AlB2-type calcium disilicide by PET-OMAD-S (machine-learned potential) -> elastic constant C11 96.75 GPa, elastic constant C12 98.92 GPa, elastic constant C13 21.78 GPa, elastic constant C33 97.03 GPa, elastic constant C44 37.56 GPa